DFT results

[r²SCAN+rVV10] CaCl₂Hg (R3̄m): hole effective mass m_h* in the (001) plane = 0.92 m0